Calculated properties

Calculations on the (01-15) surface plane of GaAlSbAs (R3m, No. 160) with r2SCAN+rVV10 yield a surface energy of 0.89 J/m².
With r2SCAN+rVV10, we obtain for the (110) surface plane of Sr2Ca2GeTe2 (Fdd2, No. 43) a surface energy of 0.69 J/m².
With HSE06, we obtain for Ge7SiO16 (P2, No. 3) a calculated band gap with spin-orbit coupling of 5.63 eV.
Calculations on the (110) surface plane of CsRb2CaH5 (Immm, No. 71) with r2SCAN+rVV10 (remark: may be polar) yield a surface energy of 0.59 J/m².